| Compound | Method | Remark | Fermi velocity averaged over the Fermi surface [10⁵ m/s] |
|---|---|---|---|
| AuCu3-type LaBi3 | DFT-PBEsol | doubtful | 8.153 |